Q: What does r2SCAN on r2SCAN+rVV10 geometries give for reacted SiMe2(NMe2)2 (split into C5H15N2Si (on Mo) and CH3 (on Mo)) on bare (110)-oriented molybdenum surface (areal coverage of 0.89 per square nanometer) (remark: other products may be lower)?
A: The surface work function in the presence of the adsorbate is 3.45 eV.

Task: estimate the r2SCAN on r2SCAN+rVV10 geometries result for the adsorbed product of the step RuO4 → RuO3* + O* on bare (0001)-oriented ruthenium surface (areal coverage of 0.99 per square nanometer) (remark: the product may have lower forms).
Answer: surface work function in the presence of the adsorbate 5.58 eV

Q: What does r2SCAN on r2SCAN+rVV10 geometries give for intact adsorbed HfCp(NMe2)3 on bare (110) face of RuAl (areal coverage of 1.00 per square nanometer) (remark: partly dissociated, with a bond stretched by over 18%; at best metastable, as a reacted form is lower)?
A: The surface work function in the presence of the adsorbate is 3.41 eV.

Task: estimate the r2SCAN on r2SCAN+rVV10 geometries result for the adsorbed product of the step GaMe3 → GaMe2* + Me* on bare Ir(111) (coverage 0.98 per nm²) (remark: the product may have lower forms).
Answer: surface work function in the presence of the adsorbate 5.01 eV